Calculated properties

- rock-salt thallium iodide: the RPA on two polymorphs (on PBEsol's orbitals) energy above the other polymorph in the random phase approximation 6 meV atom⁻¹